First-principles data

| Formula | Space group | System | Theory | Remark | Result |
|---|---|---|---|---|---|
| titanium silicide (Ti5Si3) | P6_3/mcm, no. 193 | Li_Si defect | RPBE on r2SCAN geometries | not checked against measurements | solution energy (against bulk Li and bulk Si) 3.32 eV |
| Ru-Al compound RuAl | Pm-3m, no. 221 | Pt_Al defect | optB86b-vdW on r2SCAN geometries | not checked against measurements | solution energy (against bulk Pt and bulk Al) 1.78 eV |
| CuAl2 | I4/mcm | interstitial N, most stable site, N next to 4 Al, N taken from N2 gas | r2SCAN+rVV10 on rescaled r2SCAN geometries | not checked against measurements | solution energy (without zero-point energy) -1.56 eV; solution energy (with zero-point energy from r2SCAN) -1.53 eV |
| extra Ga atom in H-free amorphous silicon oxycarbide with 9% C | - | charge 0, mean over cells' lowest sites | r²SCAN | not checked against measurements; the glass is a bond-switching model | solution energy (against bulk Ga) 1.51 eV; solution energy (against a free Ga atom) -1.33 eV |